- monoclinic InAlS3 [C2/m, no. 12], ultrathin sheet, 2 layers: HSE06+D3 cleavage energy 0.21 J m⁻²